Computed values

At the rev-vdW-DF2 level, the elementary step cyclo[C(CHCH<sub>2</sub>)CHCHCHCH]* → cyclo[C(CHCH)CHCHCHCH]* + H* on the Ru(10-11) surface (remark: not checked against measurements) shows a reaction energy (each species adsorbed separately) of -0.28 eV. According to rev-vdW-DF2, the reaction SiH2I* → SiH2* + I* on Mo(110) (remark: not checked against measurements) has a reaction energy (each species adsorbed separately) of -1.48 eV.